Lu₃P₆YZr₂ (No. 38), +0.75% biaxial strain in the (010) plane; PET-OMAD-S (machine-learned potential); energy difference ΔE with respect to the unstrained lattice: 1.666 meV atom⁻¹; average in-plane stress (tensile positive): 1.808 GPa
palmierite-type strontium orthovanadate, +3% biaxial strain in the (10-10) plane, other dimensions held; PET-MAD-S 1.6 (machine-learned potential); energy difference ΔE with respect to the unstrained lattice: 16.46 meV atom⁻¹; average in-plane stress (tensile positive): 5.720 GPa
chalcostibite copper antimony disulphide (No. 62), +1.2% uniaxial strain along [100]; PET-OMat-S (machine-learned potential); energy difference ΔE with respect to the unstrained lattice: 0.763 meV atom⁻¹; uniaxial stress (tension positive): 0.933 GPa
AgCuS₆Sc₂Sn₂ (No. 8), -1% uniaxial strain along [100]; GGA-PBEsol; energy difference ΔE with respect to the unstrained lattice: 0.245 meV atom⁻¹; uniaxial stress (tension positive): -0.379 GPa
AlBN2 (P3m1), +2.25% shear strain between [11-20] and [1-100]; SCAN+rVV10; energy difference ΔE with respect to the unstrained lattice: 1.771 meV atom⁻¹; stress in shear: 3.013 GPa
LiS₂Sm (No. 166), +2.25% shear strain between [0001] and [11-20]; SevenNet-0 (machine-learned potential); energy difference ΔE with respect to the unstrained lattice: 0.387 meV atom⁻¹; stress in shear: 0.265 GPa
MoNb₅ (No. 65), -3.6% uniaxial strain along [010]; MACE-MPA-0 (machine-learned potential); energy difference ΔE with respect to the unstrained lattice: 3.239 meV atom⁻¹; uniaxial stress (tension positive): -2.291 GPa
AgAl₄ (No. 166), +2% uniaxial strain along [11-20], other dimensions held; EAM (force field); energy difference ΔE with respect to the unstrained lattice: 2.363 meV atom⁻¹; uniaxial stress (tension positive): 2.088 GPa